Computed values

HSE run on tetragonal Hf4 Mg1 N5 [I4/m, No. 87], (001) face, thickness t = 8.9 Å finished: density of states N(E) averaged over approximately EF ± 0.2 eV = 0.137 states/eV per atom
PBEsol+SOC run on molybdenum(IV) oxide, (111)-oriented slab, ≈8 Å thick, O → Se substitution at the outermost O sites finished: density of states N(E) averaged over approximately EF ± 0.2 eV = 0.549 states/eV per atom, highest spin magnetic moment among all atomic sites = 1.606 Bohr magnetons, maximum magnitude of the site-projected orbital moment = 0.057 Bohr magnetons
HSE12s run on tetragonal Ni3 Sc2 Y1 [P4/mmm, No. 123] finished: density of states N(E) averaged over approximately EF ± 0.2 eV = 0.551 states/eV per atom
HSE run on tetragonal Cu2 Hf1 Pd5 [I4/mmm, No. 139], (100) face, thickness t = 6.0 Å finished: density of states N(E) averaged over approximately EF ± 0.2 eV = 0.263 states/eV per atom
HSE03 run on hexagonal In1 La1 Pd1 Pt1 [P-6m2, No. 187] finished: density of states N(E) averaged over approximately EF ± 0.2 eV = 0.419 states/eV per atom
r²SCAN+SOC run on tetragonal Ca1 Ga1 Ge1 Rh2 [I4mm, No. 107], (100) face, thickness t = 8.3 Å finished: density of states N(E) averaged over approximately EF ± 0.2 eV = 0.547 states/eV per atom
MS-B86bl run on BaAg4Sb2 [P42/mnm], (100) surface, 12.7 Å film finished: density of states N(E) averaged over approximately EF ± 0.2 eV = 0.278 states/eV per atom
SCAN+rVV10 run on tetragonal Ag2 Pd1 [I4/mmm, No. 139] finished: density of states N(E) averaged over approximately EF ± 0.2 eV = 0.340 states/eV per atom, Fermi velocity averaged over the Fermi surface = 9.233 10⁵ m/s
r²SCAN run on ZrNi5B2 [Immm], (100) surface, 8.4 Å film finished: density of states N(E) averaged over approximately EF ± 0.2 eV = 0.490 states/eV per atom
GGA-PBEsol run on BaRhB [P4/nmm] finished: density of states N(E) averaged over approximately EF ± 0.2 eV = 0.642 states/eV per atom, modulus of rigidity (Hill average) = 19.71 GPa, Young's modulus (Voigt–Reuss–Hill average) = 50.62 GPa, c11 = 136.2 GPa, c12 = 44.99 GPa, c13 = 7.86 GPa
vdW-DF3-opt2 run on tetragonal Cu4 Pd5 [I4/mmm, No. 139] finished: density of states N(E) averaged over approximately EF ± 0.2 eV = 0.789 states/eV per atom
r²SCAN run on tetragonal Ir1 Pt1 Sc2 [P4/mmm, No. 123], (110) face, thickness t = 6.8 Å (remark: doubtful) finished: density of states N(E) averaged over approximately EF ± 0.2 eV = 0.601 states/eV per atom
rev-vdW-DF2 run on cubic La1 Pt1 [Fm-3m, No. 225], (110) face, thickness t = 16.8 Å finished: density of states N(E) averaged over approximately EF ± 0.2 eV = 0.596 states/eV per atom
r²SCAN run on Y5N [R-3m], (11-20) surface, 3.5 Å film finished: density of states N(E) averaged over approximately EF ± 0.2 eV = 1.479 states/eV per atom
r²SCAN run on BaMg2Sn2 [P4/nmm], (100) surface, 4.9 Å film (remark: doubtful) finished: density of states N(E) averaged over approximately EF ± 0.2 eV = 0.411 states/eV per atom
r²SCAN+rVV10 run on orthorhombic Ge1 Ni1 Ta1 [Pnma, No. 62], (010) face, thickness t = 5.6 Å finished: density of states N(E) averaged over approximately EF ± 0.2 eV = 0.676 states/eV per atom
r²SCAN run on NbNi2Zn3 [P4/mmm], (101) surface, 10.9 Å film finished: density of states N(E) averaged over approximately EF ± 0.2 eV = 0.640 states/eV per atom
HSE run on tetragonal Ag1 Ba2 O4 [I4/mmm, No. 139], (100) face, thickness t = 10.3 Å finished: density of states N(E) averaged over approximately EF ± 0.2 eV = 0.099 states/eV per atom
DFT-LDA run on Ti2Au2C [R-3m], (11-20) surface, 10.6 Å film finished: density of states N(E) averaged over approximately EF ± 0.2 eV = 0.644 states/eV per atom
GGA-PBEsol run on rhombohedral Co4 Cu3 [R-3m, No. 166], (11-20) face, thickness t = 3.7 Å finished: density of states N(E) averaged over approximately EF ± 0.2 eV = 0.850 states/eV per atom, spin polarization near the Fermi level = -61.21 %, highest spin magnetic moment among all atomic sites = 1.885 Bohr magnetons
r²SCAN+SOC run on Y5PdAl4 [P4/mmm], (110) surface, 5.0 Å film finished: density of states N(E) averaged over approximately EF ± 0.2 eV = 0.761 states/eV per atom
HSE run on Pd1 Ti1, (100)-oriented slab, ≈11 Å thick, Pd → Au substitution at the outermost Pd sites finished: density of states N(E) averaged over approximately EF ± 0.2 eV = 0.887 states/eV per atom
GGA-PBEsol run on monoclinic Ga1 Ir2 Ti8 [C2/m, No. 12], (110) face, thickness t = 4.1 Å finished: density of states N(E) averaged over approximately EF ± 0.2 eV = 1.311 states/eV per atom
OFR2 run on tetragonal Al1 Ca4 Zn1 [P4/mmm, No. 123], (110) face, thickness t = 10.4 Å (remark: doubtful) finished: density of states N(E) averaged over approximately EF ± 0.2 eV = 0.804 states/eV per atom